DFT results

RPBE//r²SCAN+rVV10 predicts that the reaction RuCp2 → Ru(C5H5)* + C5H5* (dissociative adsorption) on Ru(0001) clean surface (1.01 nm² cell) (remark: not checked against measurements) has a reaction energy relative to the separated reactants of -0.64 eV and an energy of the product at the best site found, relative to the separated reactants of -0.98 eV.
RPBE//rev-vdW-DF2 gives the reaction NH3* → NH2* + H* on Mo(110) precovered with 1.7 (CH3)3CN per nm² (1.75 nm² cell) (remark: not checked against measurements) a ΔE of reaction with adsorbates at infinite separation of -0.74 eV.
rev-vdW-DF2//r²SCAN+rVV10 gives the reaction OH* + HexSH → C6H13S* + H2O (HexSH = hexanethiol) on amorphous SiO2 with 4.1 OH per 100 Å² of surface (1.45 nm² cell) (remark: not checked against measurements; one patch of a glass that a learned potential made; the slab has a lower form) a final-state energy with products adsorbed, relative to reactants at infinite separation of -0.05 eV, a reaction energy from the separated reactants to the separated products of 0.29 eV, a reaction energy between isolated reactants and isolated products, surface annealed of 0.17 eV and a ΔE_des (gaseous product) of 0.35 eV.